Calculated properties

[MACE-MPA-0 (machine-learned potential)] monoclinic SrCa₂Zn₂P₄ (C2/m): incompressibility = 60 GPa